First-principles data

crystal & symmetry & theory & remark & energy of mixing from SmN and LaN in the Fm-3m structure [meV/atom] \\
\hline
LaSm3N4 & Pm-3m, #221 & r2SCAN+SOC & doubtful: it includes the strain energy of another functional's geometry & -36.24 \\